Y₈TeSeS₆ (#71) was studied in PET-MAD-S 1.6 (machine-learned potential), where its transverse elastic wave velocity in the polycrystal equals 2.837 km s⁻¹ and its Debye temperature derived from elastic moduli equals 333.6 K.
Within GGA-PBEsol, the Mo_Nb defect (14-fold site) in FeNb₄Ta₃ (#123) (on 1 of 16 sublattice sites) is found to have a substitution energy of 0.20 eV.
The (010) surface of HfNb2TiO8 (Cmm2) (10.1 Å film) was studied in r2SCAN meta-GGA, where its maximum local spin moment equals 0.609 μB.
The Ni_Pt defect in PtMn₃Nb₂ (#166) (on 1 of 4 sublattice sites) was studied in HSEsol, where its mean density of states in a window of roughly ±0.4 eV centred on EF equals 0.556 states/eV per atom.
Within mTASK, a neutral Se-on-Te antisite (site 1 of 2) in Hf4SSe5Te2 (P3m1) (36-atom cell) is found to have a mean density of states in a window of roughly ±0.4 eV centred on EF of 0.079 states/eV per atom.
Al7P5As2 (R3m) was studied in DD-r²SCANH, where its calculated widest gap in the density of states around EF equals 2.198 eV and its calculated HOMO-LUMO gap equals 2.198 eV.
a (112̄0)-oriented InAg₃Au surface (#160) (thickness t = 5.9 Å) was studied in r2SCAN meta-GGA, where its surface energy γ equals 0.77 J m-2.
Zr₃Sr₂O₈ (#12) was studied in MACE-MPA-0 (machine-learned potential), where its G_VRH equals 36.98 GPa, its E_VRH equals 98.56 GPa, its Poisson's ratio (Voigt–Reuss–Hill average) equals 0.333, its longitudinal wave velocity of the polycrystalline aggregate equals 5.647 km s⁻¹, its transverse elastic wave velocity in the polycrystal equals 2.828 km s⁻¹ and its Debye temperature derived from elastic moduli equals 375.3 K.
FeScLa₂O₆ (#2) was studied in GGA-PBEsol (remark: not the ground state), where its lattice parameter along the a axis equals 5.582 Å, its lattice constant b equals 5.596 Å and its c lattice constant equals 5.632 Å.
The neutral v_In defect (site 2 of 3) in Al₂Ga₂In₃Sb₇ (#8) (relative to the pure elements, supercell of 42 atoms) was studied in HSE06 hybrid DFT (remark: doubtful: it includes the strain energy of another functional's geometry), where its ΔEf equals 2.82 eV.
A neutral P-on-Ga antisite (site 2 of 7) in Ga7P6As (R3m) (42-atom cell) was studied in GGA-PBEsol, where its calculated HOMO-LUMO gap equals 0.110 eV.
Within PET-OMat-S (machine-learned potential), the As_Te defect in KRb₂TeH (#123) (on 1 of 8 sublattice sites) is found to have a substitution energy of 2.50 eV.
Within DFT-LDA, a free-standing 2D crystal of AsP (#156) (2 ML) (remark: doubtful) is found to have an IP of 5.70 eV.
The Lu_La defect in CuPdLaCa (#216) (on 1 of 8 sublattice sites) was studied in r2SCAN meta-GGA, where its mean density of states in a window of roughly ±0.4 eV centred on EF equals 0.615 states/eV per atom.
Within HSE06 hybrid DFT, NaSe (P63/mmc) (remark: doubtful) is found to have a harmonic average of the effective mass of holes over crystal directions of 0.781 m_e.
Within HSE06 hybrid DFT, Ga₂AuPdSr (#67) is found to have a mean density of states in a window of roughly ±0.4 eV centred on EF of 0.410 states/eV per atom.
A free-standing 2D crystal of VCl₃ (#162) (2 ML) was studied in HSE06+D3, where its avg. NN distance rNN equals 2.381 Å, its thickness d from the bottommost to the topmost atom equals 8.718 Å and its average interlayer spacing equals 6.034 Å.
Within HISS, a (101)-oriented ZrMgN₂ surface (#141) (thickness t = 8.0 Å) is found to have a calculated smallest valence-to-conduction band gap at the same k-point of 3.247 eV.
Within r2SCAN meta-GGA, a (0001)-oriented MoV₄ surface (#166) (thickness t = 13.0 Å) is found to have a surface energy γ of 3.23 J m-2.
Within r2SCAN meta-GGA, the Bi_Se defect (site 3 of 4) in HgCd₅Se₆ (#146) (on 1 of 12 sublattice sites) is found to have a substitution energy of 2.76 eV.
Within GGA-PBEsol, the neutral Mnᵢ defect in MnFrO₆At (#149) (relative to the pure elements, supercell of 27 atoms) (remark: not the ground state) is found to have a ΔEf of 1.55 eV.
As measured, In2Te3 (β, F-43m) has a formation enthalpy of -199 kJ/mol, or -0.412 eV/atom. Within DFT-LDA, In₂Te₃ (#167) (remark: doubtful: it includes the strain energy of another functional's geometry) is found to have a formation energy from the elements of -0.18 eV per atom.
Within GGA-PBEsol, Sb substituting for Se in Ni3Se4O10Cl2 (C2/m) (1 in 8) (remark: not the ground state) is found to have a substitution energy of -0.55 eV.
Within r2SCAN meta-GGA, a neutral Ni vacancy (site 1 of 4) in Ni7Ge4 (P-6m2) (33-atom cell, Ni-rich) is found to have a ΔEf of -0.02 eV.
Ba₃AsPO₂Se₆ (#156) was studied in DFT-LDA (remark: doubtful: it includes the strain energy of another functional's geometry), where its mixing enthalpy with respect to P3̄m1 Ba₃P₂O₂Se₆ and P3̄m1 Ba₃As₂O₂Se₆ equals 1.758 meV per atom.
Within GGA-PBEsol, In2GaAl2As5 (C2/m) is found to have a formation energy from the elements of -0.11 eV per atom.
Within rMS-RPBEl, a (0001)-oriented Ru₂Mo surface (#194) (thickness t = 19.6 Å) is found to have a work function Φ of 4.42 eV.
a (100)-oriented MnCaOS surface (#36) (thickness t = 5.6 Å) was studied in HISS (remark: not the ground state), where its IP equals 5.02 eV.
Within HSE06 hybrid DFT, the Tl_Zn defect in AlGaZnS₄ (#82) (on 1 of 5 sublattice sites) is found to have a lattice parameter along the a axis of 5.434 Å, a c lattice constant of 10.40 Å, an average distance from the dopant site to its 4 nearest neighbors of 2.715 Å and a lattice volume change on a per-atom basis of 3.544 %.
Within r2SCAN meta-GGA, a (101)-oriented ordered Hf₀.₈Ti₀.₂Zn surface (#123) (thickness t = 6.3 Å) is found to have an avg. NN distance rNN of 2.767 Å, a distance between the top and bottom atomic planes of the slab of 6.563 Å and a shortest nearest-neighbor distance of 2.684 Å.
Within GGA-PBEsol, a (101)-oriented AlCr₅ surface (#123) (thickness t = 10.9 Å) (remark: doubtful) is found to have a mean density of states in a window of roughly ±0.2 eV centred on EF of 0.803 states/eV per atom, a degree of spin polarisation around EF of 3.90 % and a maximum local spin moment of 2.356 μB.
Within vdW-DF2, the Pd_Cu defect in stannite ZnCu₂GeSe₄ (on 1 of 8 sublattice sites) (remark: doubtful: it includes the strain energy of another functional's geometry) is found to have a substitution energy of 0.63 eV.